Simulation summary

At the HSE06 level, PbLuCuSe2S in Pnma shows a formation enthalpy of -1.2 eV atom⁻¹.
At the r2SCAN level, TaVC2 in R-3m shows a formation enthalpy of -0.6 eV atom⁻¹.
At the r2SCAN level, AlTi2O4 in Fd-3m shows a formation enthalpy of -3.0 eV atom⁻¹.
According to r2SCAN+rVV10, InTaF6 in Fm-3m has a formation enthalpy of -3.1 eV atom⁻¹.
According to r2SCAN, BaCaMgWN4 in P-1 has a formation enthalpy of -1.2 eV atom⁻¹.
At the r2SCAN+rVV10 level, Cs4Si4Te3Se7 in P213 shows a formation enthalpy of -0.9 eV atom⁻¹.
According to HSE06, ZnPt2O5 in Cc has a formation enthalpy of -0.7 eV atom⁻¹.
At the HSE06+D3 level, LiBe3NOF8 in R3 shows a formation enthalpy of -2.7 eV atom⁻¹.
At the HSE06 level, K3BSe3 in P63/m shows a formation enthalpy of -1.0 eV atom⁻¹.
At the r2SCAN+rVV10 level, Sr2NdO3 in Immm shows a formation enthalpy of -3.0 eV atom⁻¹.
At the r2SCAN+rVV10 level, ZnIn5N6 in P31m shows a formation enthalpy of 0.0 eV atom⁻¹.
At the r2SCAN level, AlSi2 in I41/amd shows a formation enthalpy of 0.2 eV atom⁻¹.
At the HSE06 level, BePtS in Pca21 shows a formation enthalpy of -0.4 eV atom⁻¹.
At the HSE06 level, Ge2ON2 in Cmc21 shows a formation enthalpy of -0.6 eV atom⁻¹.
According to r2SCAN, PdAu3Be4 in R3 has a formation enthalpy of -0.2 eV atom⁻¹.
According to HSE06, AgGa2AsS2 in P-4m2 has a formation enthalpy of -0.5 eV atom⁻¹.